| Crystal | Space group | System | Method | Cubic-to-harmonic force ratio in percent at classical thermal displacements | Percentage contribution of four-phonon processes to the scattering of heat-carrying phonons | Percentage of lattice thermal conductivity from wave-like tunnelling |
|---|---|---|---|---|---|---|
| tetragonal ordered Sr₀.₅Ca₀.₅Te | P4/mmm | evaluated at temperature T = 600 K | r²SCAN+rVV10 | 27 | 20 | 4 |